TiSiO4 (C2), at 4 GPa by PET-OMat-S (machine-learned potential) -> mean atomic volume 15 Å^3/atom
Pb₂V (P6₂22) by GGA-PBEsol -> mean atomic volume 22 Å^3/atom
ordered FeSn₀.₂₅Ge₁.₇₅ (Amm2), biaxially strained by +1% in the (100) plane by SevenNet-l3i5 (machine-learned potential) -> mean atomic volume 15 Å^3/atom
Mn₄ScTa (P-6m2), biaxially strained by +2.4% in the (0001) plane by GGA-PBEsol -> mean atomic volume 13 Å^3/atom